Calculated properties

| crystal | space group | system | theory | remark | result |
|---|---|---|---|---|---|
| a-Al2O3 with F (reconstructed) | - | one impact of a neutral 15 eV Ar atom, perpendicular incidence, path 1.32 Å from F lying 0.7 Å above the top and 1.45 Å from Al lying 0.5 Å below the top, slab temperature 0 K, at the time of largest force on the projectile | r2SCAN molecular dynamics | one trajectory, not a mean; a learned potential made the glass | force on the projectile 10.4 eV/Å; distance from the projectile to the nearest O atom 2.00 Å; depth of the projectile (below the host's highest atom, negative above it) -0.45 Å; kinetic energy of the projectile 5.04 eV |
| elementary step Mo(CO)6* → Mo(CO)5* + CO* on the Si-terminated tetragonal MoSi2(112) slab bearing 4.8 H per nm² | - | 1.65 nm² surface supercell | r2SCAN+rVV10//rev-vdW-DF2 | the same calculation in rev-vdW-DF2 missed its lab check on clean surfaces' barriers; it binds differently on the clean surface | energy of the transition state less that on the clean surface, both relative to the gas 0.09 eV |
| the transition state of the gas-phase protolysis Rh(CH2CHCH2)(CO)2 + HBr → RhBr(CO)2 + CH3CHCH2 | - | singlet path | ωB97X-D3(BJ) | - | magnitude of the imaginary frequency 1044 cm-1; Rh-H distance (additional bond between the two reactants) 1.78 Å; Rh-H Mayer bond order (additional bond between the two reactants) 0.26; total Hirshfeld charge on the first reactant's atoms 0.23 e |
| pristine (111) facet of Ni | - | ordered monolayer of the alkyne C14H26 (R-C≡CH → RCC* + ½ H2, R = dodecyl), surface density 4.81 molecules per nm², 1 in each cell | optB88-vdW on rev-vdW-DF2 geometries | not checked against measurements; uncertain by about 0.2 μB | change in the ferromagnetic slab's spin moment on coating -1.5 μB per molecule |
| cleavage of the Si–N bond by aqueous H2PO4⁻ in the Si(CH3)2(NH2)-NHSiH3 cluster model of SiCN | - | plus 3 explicit H2O, etchant conc. 1 M, proceeding associatively | ωB97M-V/SMD//B3LYP-D4 | this method missed its lab check | Gibbs energy of the reactant complex relative to the separated reactants (25 °C) 7.4 kJ/mol; Gibbs energy of the first transition state relative to the separated reactants (Si-O forms, 25 °C) 40.3 kJ/mol; Gibbs energy of the first intermediate relative to the separated reactants (adduct, 25 °C) -3.4 kJ/mol; Gibbs energy of the second transition state relative to the separated reactants (H transfer, 25 °C) 20.1 kJ/mol; Gibbs energy of the second intermediate relative to the separated reactants (adduct, 25 °C) -5.8 kJ/mol; Gibbs energy of the third transition state relative to the separated reactants (Si-N breaks, 25 °C) 2.6 kJ/mol |
| N interstitial near the SiO2/Si3N4 interface | - | defect bonded to 1 N and 1 Si at q = +1 and to 1 N and 2 Si at q = -1, located in amorphous Si3N4 1.3 Å from interface 1 | HISS | one site in one model; the same calculation in HSE06 missed its lab check | transition level above valence band of amorphous Si3N4 (+1/0) 1.03 eV; transition level above valence band of amorphous Si3N4 (0/-1) 3.22 eV |
| metathesis reaction ScBr3 + SiCl4 → ScBr2Cl + SiBrCl3 in the gas phase | - | - | ωB97X-D3(BJ) | - | Sc-Cl distance (new bond in the first product) 2.26 Å; Sc-Cl Mayer bond order (new bond in the first product) 1.11; Hirshfeld charge on the Sc in the first product 0.63 e; Si-Br distance (new bond in the second product) 2.18 Å; Si-Br Mayer bond order (new bond in the second product) 1.25; Hirshfeld charge on the Si in the second product 0.32 e |
| bare Cu(111) | - | N atom (bonded to 2 C and Si) of intact adsorbed SiMe(NMe2)3, coverage 1.14 per nm² | r2SCAN+rVV10 | - | bond length N-C 1.45 Å; bond length N-Si 1.73 Å; height above the adsorbate-free surface's top heavy atom 5.0 Å |
| orthorhombic RhSi | Pnma, No. 62 | vacancy-assisted iridium migration, at a Rh lattice site with a paired Rh vacancy, cell axes ordered b < a < c | optB86b-vdW on r2SCAN geometries | not checked against measurements; activation energies built on it missed their lab check | migration barrier (along [100]) 2.85 eV; upper bound on the migration barrier (within the (001) plane) 3.12 eV; upper bound on the migration barrier (in all three dimensions) 3.53 eV; top of the highest hop in which the guest moves (above the lowest guest-vacancy pair) 2.85 eV |
| bare NiSi(010), in the setting Pnma, whose b is the shortest axis | - | O atom (bonded to C and Si, and to Ni of the surface) of intact adsorbed Si(OEt)4, coverage 0.44 per nm² | r2SCAN+rVV10 | the thin slab distorts; the surface is metastable, as it has a lower form | bond length O-C 1.46 Å; bond length O-Si 1.62 Å; bond length O-Ni (to the surface) 2.21 Å; height above the adsorbate-free surface's top heavy atom 2.2 Å |
| amorphous In-Ga-Zn oxide (In:Ga:Zn = 2:1:2) | - | Ga atom (bonded to 4 O; 3.41 Å from the defect) at interstitial H (charge -1; as H on metal; nearest metals Zn at 1.6 Å, In at 1.9 Å, Ga at 3.4 Å, Zn at 3.5 Å and Zn at 3.5 Å) | HSE06 on r2SCAN geometries | such values missed their lab check; a learned potential made the glass; usually not the lowest form at this charge; the sign means little, as η is near 1 | quadrupole coupling C_Q of ⁷¹Ga 7.4 MHz |
| clean GaSb (110) facet | - | reaction H2O(g) → OH* + H* (dissociative adsorption; OH goes to the Ga atom and H to the Sb atom) at two bonded surface atoms (bare Ga and bare Sb), surface cell area 1.58 nm² | transition-state theory on rev-vdW-DF2//r2SCAN+rVV10 | r2SCAN+rVV10 missed its lab check on barriers | log10 of the rate of crossing the barrier in s⁻¹ (from the gas at 1 Torr, per free site, 400 °C) -2.2; log10 of the rate of crossing the barrier in s⁻¹ (from the gas at 1 Torr, per free site, 550 °C) -1.3; log10 of the rate of crossing the barrier in s⁻¹ (from the gas at 1 Torr, per free site, 700 °C) -0.6; log10 of the rate constant of crossing the barrier in s⁻¹ (from the adsorbed state, 400 °C) 3.6; log10 of the rate constant of crossing the barrier in s⁻¹ (from the adsorbed state, 550 °C) 5.3; log10 of the rate constant of crossing the barrier in s⁻¹ (from the adsorbed state, 700 °C) 6.5 |
| shorted capacitor of polar (Pca21) Hf0.5Zr0.5O2 (001) on Ti-ended TiN(111) and under Al(111) | - | 8 cation planes thick, ordered alloy, rock-salt TiN and fcc Al strained to fit the film, abrupt single-domain model, polarization counted from cubic fluorite, at the top electrode | LDA on r2SCAN+rVV10 geometries | the same calculation in r2SCAN+rVV10 missed its lab check; the top electrode is strained by up to 6.9%; an electrode reconstructed; includes any change in the interface's bonding | change in the electron barrier on polarization switching (pointing away from the electrode minus toward it) -0.43 eV |
| a-InGaZnO4 (6.9 OH/nm²) | - | band of the torsion of CH3 bonded to C (mixed with the skeletal bend at N bonded to two C and Si; one mode per cell) at the reacting site before the step O-SiH2(NEt2)* + H2O → O-SiH2(OH)* + HNEt2 (earlier: SiH2(NEt2)2 binds at O-H and loses NEt2 as HNEt2), 1.2 nm² supercell | r2SCAN+rVV10 | such values missed their lab check in r2SCAN+rVV10; one small patch, and a learned potential made the glass | harmonic wavenumber 345 cm-1; harmonic wavenumber with D in place of H 286 cm-1 |
| clean Y2O3(111) (bixbyite, space group Ia-3) | - | surface Y atom (bonded to 5 O, and to Cl of the adsorbate; 0.9 Å below the adsorbate-free surface's top heavy atom; one of 3 alike) beside reacted HCl (split into Cl (on Y) and H (on O)), at a coverage of 0.52/nm² | PBEsol ΔSCF on r2SCAN+rVV10 geometries | its lab check passed, but had no case like this; other products may be lower; less sure for a transition metal in a compound | core-level Y 3d5/2 binding-energy shift (relative to the substrate's own line) 0.30 eV |
| bare MgO(100) | - | ordered monolayer of the phosphonic acid C12H27O3P (R-PO(OH)2 → RPO3H* + H*, R = dodecyl, H* on a surface anion), 4.55 molecules per nm², 2 per cell | optB88-vdW on rev-vdW-DF2 geometries | this kind of calculation missed its lab check; such changes were mostly too negative; protons moved, so the layer isn't quite the equation's product; the molecules pull a cation off the surface, and may etch it | change in work function on coating (the step in the vacuum level, with no band bending) 0.07 eV |
| 1L-MoS2 | - | one impact of a neutral 50 eV Ar atom, target at 0 K, bombarded at 75° to the normal, line of incidence 1.74 and 1.81 Å from two S atoms in the top surface plane, when the incident particle experiences the largest force | r2SCAN molecular dynamics | one trajectory, not a mean | force on the projectile 10.7 eV/Å; distance from the projectile to the nearest S atom 2.02 Å; depth of the projectile (below the host's highest atom, negative above it) -1.91 Å; kinetic energy of the projectile 45.45 eV |
| cubic V | Im-3m, No. 229 | stretched along [111], otherwise unconstrained | r2SCAN meta-GGA | past the first instability in r2SCAN | volume change (at 42.5% tensile strain) 14.0 % |
| bare (10-10)-oriented β-Si3N4 surface | - | B atom (in BCl2; bonded to 2 Cl, and to N of the surface) of reacted BCl3 (split into BCl2 (on N) and Cl (on Si)), at a coverage of 0.76/nm² | PBEsol ΔSCF on r2SCAN+rVV10 geometries | its lab check passed, but had no case like this; other products may be lower; less sure, as electrons probably drifted into a level that the hole pulls down | core-level B 1s binding energy (from the vacuum level of the adsorbate-free surface, calibrated to one measured line) 197.76 eV |
| amorphous In-Zn oxide (In:Zn = 1:3) | - | In atom (bonded to 6 O at 2.10 to 2.36 Å), defect-free, quenched sample 7 | HSE06 on r2SCAN geometries | such values missed their lab check, which had only other elements; a learned potential made the glass | quadrupole coupling C_Q of ¹¹⁵In -187 MHz |
| polar orthorhombic Hf0.5Zr0.5O2 (space group Pca2_1) with 9.38% of the cations replaced by Y and 9.38% by V | - | fully relaxed Hf13Zr13Y3V3O64 supercell, one special quasi-random structure | DFT (PBEsol) | the polar phase is strongly distorted | mean static permittivity (at fixed strain) 35.2; static permittivity along the long axis a (at fixed strain) 28.0; static permittivity along b (at fixed strain) 34.1; static permittivity along the polar axis c (at fixed strain) 43.5 |
| oxygen vacancy near the a-Y2O3/a-SiO2 interface | - | distance to interface 1 = 5.6 Å, in a-SiO2, Si coordination number 2 | HISS | one site in one model; includes a wider rearrangement of the stack; an unsure charge correction; the same calculation in HSE06 missed its lab check | transition level above valence band of amorphous Y2O3 (+2/0) 2.10 eV |
| pristine cobalt (0001) substrate | - | C atom (bonded to H and 2 C; one of 5 alike) of intact adsorbed MgCp2, at a coverage of 1.19/nm² | RPBE ΔSCF on r2SCAN+rVV10 geometries | not checked against measurements; partly dissociated, with a bond stretched by over 18%; at best metastable, as a reacted form is lower | core-level C 1s binding-energy shift (relative to C bonded to H, 2 C and Mg in gaseous MgCp2, after adding the adsorbate-free surface's work function) -0.95 eV |
| dissociation of adsorbed HCOOH into adsorbed HCOO and H on Ir(211) at an EtCp precoverage of 1.6 nm⁻² | - | 1.82 nm² surface supercell | optB88-vdW//rev-vdW-DF2 | not checked against measurements | reaction energy (each species adsorbed separately) -1.20 eV |
| the reaction Cu(hfac)(vtms)(g) + 2 Al(CH3)3(g) → CuAl2(s) + vtms(g) + 11/16 CF2CCHCCF(g) + 63/16 CH3F(g) + 2 CO(g) + 13/8 CH4(g) | - | hfac: hexafluoroacetylacetonate, vtms: vinyltrimethylsilane, SiC5H12 | optB88-vdW//rev-vdW-DF2 | this method missed its lab check, putting depositions too far uphill | electronic reaction energy 4.45 eV; reaction free energy with each gas at 1 bar (200 °C) 0.05 eV; reaction free energy with each gas at 1 bar (300 °C) -0.83 eV; reaction free energy with each gas at 1 bar (400 °C) -1.68 eV |
| pristine GaN (10-10) facet | - | C atom (bonded to H, O and 2 C) of intact adsorbed iPrOH, at a coverage of 1.01/nm² | r2SCAN ΔSCF on r2SCAN+rVV10 geometries | not checked against measurements; at best metastable, as a reacted form is lower | core-level C 1s binding-energy shift (relative to C bonded to H, O and 2 C in gaseous iPrOH) -0.50 eV; initial-state part of the C 1s shift (relative to C bonded to H, O and 2 C in gaseous iPrOH) 1.09 eV; final-state (screening) part of the C 1s shift (relative to C bonded to H, O and 2 C in gaseous iPrOH) -1.59 eV |
| added sulfur atom in amorphous Ti35Si22N43 | - | mean of cells, lowest-energy site at occupancy 0.5, equilibrated with ideal spin-triplet S2 gas | RPBE on rescaled r2SCAN geometries | not checked against measurements; a site's energy may be too low, if the glass itself settled; a most stable site has a host atom moved to another place, and a lower one may have been missed; the glass itself settled at a site, which makes this unsure; a learned potential made the glass | log10 of the gas pressure in bar (25 °C) -47.0; log10 of the gas pressure in bar (100 °C) -35.6; log10 of the gas pressure in bar (400 °C) -15.5 |
| luzonite AlGa3As4 | P-43m, No. 215 | tantalum-on-aluminum substitution, chemically ordered alloy, elemental reservoirs (Δμ_i = 0 for all species) | HSE06 hybrid DFT | a hybrid suits this metal reservoir poorly; not checked against measurements | formation energy with Fermi level in mid gap 2.67 eV; most stable charge with Fermi level in mid gap 0.00 e; formation energy with Fermi level at valence band top (charge +2) 1.75 eV; formation energy with Fermi level at valence band top (charge +1) 1.99 eV; formation energy with Fermi level at valence band top (charge 0) 2.67 eV |
| cubic ScAl3 | Pm-3m, No. 221 | randomly distributed Pd_Al substitutional defects, concentration 16% on the aluminum sublattice, 12.0 per 100 sites overall | r2SCAN on PBEsol geometries | - | density of states at the Fermi level 0.39 states/(eV atom) |
| Si3H8 on the Si-terminated (10-12) surface of TaSi2 precovered with 7.9 Br/nm² | - | 1.53 nm² surface supercell | r2SCAN+rVV10//rev-vdW-DF2 | the same calculation in rev-vdW-DF2 missed its lab check on clean surfaces; the surface itself rearranges; an adsorbed state may be short-lived; it may split as it lands; the layer has a lower arrangement that the search missed; may include a further rebuilding of the surface; the clean surface was searched harder than the layer; it binds differently on the clean surface | change in adsorption energy from the clean surface (positive if weaker) 0.82 eV |
| cubic RuSi | Pm-3m, No. 221 | vacancy-assisted beryllium migration, substitutional on the Si site, paired with V_Si | r2SCAN meta-GGA | not checked against measurements; may not be converged with the cell's size | solute-vacancy binding energy (positive if they attract) -0.32 eV |
| ZrHfO4 | Pc, No. 7 | nitrogen in an interstitial position, μ_tot(q = -2) = 1 μB, μ_tot(q = -3) = 0 μB | r2SCAN meta-GGA | one charge is never the lowest (negative U); the same atoms are lower as another defect; the host also self-traps holes; such values missed their lab check | emission width at 0 K (hole capture at charge -3) 0.50 eV |